DFT results

r2SCAN+rVV10 gives NF3 on bare θ-phase TaN(0001) terminating in Ta (adsorbed without dissociation, 1.12/nm²) (remark: the surface is metastable, as it has a lower form; at best metastable, as a reacted form is lower in r2SCAN+rVV10) a net Bader charge of the adsorbate of -0.22 e and a work function change upon adsorption of -0.27 eV. r2SCAN+rVV10 gives SiBr4-adsorbed hydroxylated m-HfO2 (-111) surface, 2.3 bridging and 2.3 terminal OH groups/nm² (adsorbed without dissociation, 0.76/nm²) (remark: partly dissociated, with a bond stretched by over 18%; distant slab atoms move, so it may depend on the cell's size; at best metastable, as a reacted form is lower in r2SCAN+rVV10) a net Bader charge of the adsorbate of 0.20 e and an adsorbate-induced shift of the vacuum level of 0.55 eV. rev-vdW-DF2 gives AlCl2 on Rh(111) (remark: some starts fell apart, so it may be short-lived) a net Bader charge of the adsorbate of 0.67 e, a ΔΦ (after minus before adsorption) at one adsorbate per 1.01 nm² of 0.39 eV and a highest-frequency harmonic mode of the adsorbate of 531 cm-1. r2SCAN+rVV10 gives HCl on hydroxylated β-Ga2O3(010) (5.8 terminal and 5.8 bridging OH per nm²) (adsorbed without dissociation, 0.73/nm²) (remark: at best metastable, as a reacted form is lower in r2SCAN+rVV10) a net Bader charge of the adsorbate of -0.08 e and an adsorbate-induced shift of the vacuum level of 0.60 eV. rev-vdW-DF2 gives CCCCC adsorbed on Si-terminated PtSi(011) (axes b < a < c) a net Bader charge of the adsorbate of -2.25 e, a ΔΦ (after minus before adsorption) at one adsorbate per 1.58 nm² of 0.20 eV and a highest-frequency harmonic mode of the adsorbate of 1868 cm-1. r2SCAN+rVV10 predicts that HCl on an a-Al2O3 slab with a surface density of 7.2 F per nm² (adsorbed without dissociation, 0.90/nm²) (remark: one small patch, and a learned potential made the glass; the surface is metastable, as it has a lower form; a bond of the surface opens) has a net Bader charge of the adsorbate of -0.01 e and an adsorbate-induced shift of the vacuum level of 0.01 eV. r2SCAN+rVV10 gives EtSH adsorbed on α-cristobalite SiO2(101) with 2.4 OSiMe3 and 2.4 OH per nm² (adsorbed without dissociation, 0.61/nm²) (remark: one of several forms of this termination) a net Bader charge of the adsorbate of 0.04 e and an adsorbate-induced shift of the vacuum level of -0.24 eV. r2SCAN+rVV10 gives F2 on 1 ML OH-capped 4H-SiC(0001) (one OH atop each top Si) (adsorbed without dissociation, 1.02/nm²) (remark: an idealized termination; at best metastable, as a reacted form is lower in r2SCAN+rVV10) a net Bader charge of the adsorbate of -0.06 e and an adsorbate-induced shift of the vacuum level of 0.17 eV.